DFT results

compound; space group; method; shortest Co–Cl distance [Å]; shortest Li–Cl distance [Å]
Li5CoCl8 (lithium cobalt chloride); Cmmm; r2SCAN+U; 2.27; 2.47